Calculated properties

BaSiTe3 (space group C2/m) by GGA-PBEsol (remark: without LO-TO splitting) → highest Γ-point phonon frequency 381 cm⁻¹
Cs₂AgF₃ (space group Immm, No. 71) by GGA-PBEsol (remark: without LO-TO splitting) → highest Γ-point phonon frequency 233 cm⁻¹
Sr₂IrAgC (space group P4/mmm, No. 123) by GGA-PBEsol (remark: without LO-TO splitting) → highest Γ-point phonon frequency 761 cm⁻¹
TaRuNiZn (space group F-43m) by SevenNet-l3i5 (machine-learned potential) (remark: without LO-TO splitting) → highest Γ-point phonon frequency 188 cm⁻¹
Y₆In₂GaP₃ (space group C2/m, No. 12), under biaxial strain of +1% in the (010) plane by r2SCAN meta-GGA (remark: without LO-TO splitting) → highest Γ-point phonon frequency 306 cm⁻¹
BaCdPt₂Al (space group I4̄m2, No. 119) by SevenNet-l3i5 (machine-learned potential) (remark: without LO-TO splitting) → highest Γ-point phonon frequency 207 cm⁻¹
Ga₂AsSb (space group Pmm2, No. 25) by GGA-PBEsol (remark: without LO-TO splitting) → highest Γ-point phonon frequency 254 cm⁻¹
CaCdGe (space group P4/nmm) by HSEsol (remark: without LO-TO splitting) → highest Γ-point phonon frequency 191 cm⁻¹